At the GGA-PBEsol level, the (11-20) surface of trigonal CoPdCuSn (space group P3m1) (7.8 Å film) shows an E_vac − EF of 4.50 eV.
At the GGA-PBEsol level, Hf replacing Li (HfLi) in tetragonal LiZr3 (space group I4/mmm) (1 in 8) shows a density of electronic states g(E) within roughly 0.4 eV on either side of the Fermi level of 1.046 states/eV per atom.
At the LDA level, the (100) surface of Sn3Ge2Si (space group I-4m2) (8.6 Å film, hydrogen-capped) (remark: doubtful: it includes the strain energy of another functional's geometry) shows a surface energy γ relative to the bulk crystal and gas-phase H2 of 0.227 J/m2.
According to r²SCAN+SOC, neutral Sb on the As site (SbAs) in tetragonal ordered InP0.25As0.5Sb0.25 (space group P-42m) (32-atom cell, from the pure elements) (remark: doubtful: it includes the strain energy of another functional's geometry) has an energy of formation of 0.38 eV.
According to BLYP+D3(BJ), the (111) surface of cubic Cs2GeBr6 (space group Fm-3m) (12.3 Å film) has an ionisation energy of 5.62 eV.
At the HSE level, a slab cut parallel to the (101) plane of Mg2Y3Sc (about 14 Å thick ({301} on the underlying tetragonal axes), with Li for the outermost Mg) shows an E_vac − EF of 3.14 eV.
At the r²SCAN level, the (100) surface of CaCo2B2N (space group I4/mmm) (5.1 Å film) shows an E_vac − EF of 3.88 eV.
According to r²SCAN, Ni3Al2 (space group Fdd2) has an a of 8.424 Å, a lattice parameter b of 11.91 Å, a c-axis length of 4.601 Å, a density of 6.619 g/cm³, a ⟨dNN⟩ of 2.417 Å and a minimum interatomic distance of 2.388 Å.
According to r²SCAN+D3(BJ)-ATM, Zn substituting for Pt (next to 6 Te) in Pt2Te3 (space group C2/m) (1 in 12) (remark: doubtful: it includes the strain energy of another functional's geometry) has an energy of substitution of 1.08 eV.
According to GGA-PBEsol, a neutral Al vacancy (VAl) (site 2 of 2) in monoclinic CaMg2Al2N4 (space group Cm) (27-atom cell, from the pure elements) has an energy of formation of 8.55 eV.
According to r²SCAN, orthorhombic ordered Ba0.5Sr0.5Al2S2Se2 (space group C222) has a density of 3.474 g/cm³, a ⟨dNN⟩ of 2.437 Å, an a of 6.083 Å, a lattice parameter b of 11.00 Å, a c-axis length of 11.10 Å and an average nearest-neighbor distance around Ba (CN = 8) of 3.328 Å.
At the r²SCAN level, Hf replacing Ti (HfTi) in Ti2ZnN MAX phase (1 in 16) (remark: doubtful) shows an energy of substitution of 0.34 eV.
At the HSE level, MgCd3ZnTe5 (space group R3m) shows a calculated minimum direct energy gap of 1.715 eV.
According to r²SCAN+rVV10, the neutral O self-interstitial (O_i) in stillwellite-type PbBPO5 (24-atom cell) has a calculated maximum gap around the Fermi energy of 4.612 eV and a calculated HOMO-LUMO energy gap ΔEHL of 4.612 eV.
According to HSE, the (111) surface of cubic Cu3Ge (space group Pm-3m) (14.8 Å film) has a calculated bandgap energy of 0.00 eV.
According to GGA-PBEsol, CuInSn2 (space group P4/mmm) has a K0 of 55 GPa.
According to LDA, S replacing O (SO) in cubic Ba2YSnO6 (space group Fm-3m) (1 in 18) (remark: doubtful: it includes the strain energy of another functional's geometry) has an energy of substitution of 1.27 eV.
At the HSE level, the (110) surface of tetragonal CaSc4Ga5 (space group P4/mmm) (7.1 Å film) shows a calculated bandgap energy of 0.00 eV.
At the HSE level, neutral Hf on the Fe site (HfFe) (site 2 of 3) in orthorhombic Hf6Fe5Ni (space group Immm) (24-atom cell) shows a density of electronic states g(E) within roughly 0.4 eV on either side of the Fermi level of 0.605 states/eV per atom.
According to GGA-PBEsol, the (100) surface of tetragonal Fe3PtNi3 (space group I4mm) (6.4 Å film) has a magnetization M of 1.52 μB/atom.
According to r²SCAN, Cd replacing Pd (CdPd) (15-fold site) in hexagonal CaPd12 (space group P6/mmm) (2.78% Cd) has a density of electronic states g(E) within roughly 0.4 eV on either side of the Fermi level of 1.253 states/eV per atom.
At the BLYP level, neutral Tl on the Cl site (TlCl) (site 1 of 2) in tetragonal AgCuTl2Cl6 (space group I4/mmm) (30-atom cell, from the pure elements) (remark: doubtful: it includes the strain energy of another functional's geometry) shows an energy of formation of 0.11 eV.
At the GGA-PBEsol level, Sn substituting for In in La2InBi5 (space group Cmmm) (1 in 4) shows a density of electronic states g(E) within roughly 0.4 eV on either side of the Fermi level of 0.576 states/eV per atom.
According to r²SCAN, Ga replacing Al (GaAl) (site 4 of 5) in trigonal Ag2Cu5Al5 (space group P3m1) (5% Ga) has an a of 2.788 Å, a c-axis length of 25.32 Å, a ⟨d⟩ from the doped site to its 12 NNs of 2.731 Å and a lattice volume change on a per-atom basis of 0.054 %.